DFT results

Crystal, Symmetry, System, Functional, Result
Mg2ZnO3, I4/mmm, -, SCAN+rVV10, atomic volume 9.3 Å3/atom
AuSi, "Immm, no. 71", on the lattice of CuSi, DFT (r2SCAN), calculated bandgap 0.00 eV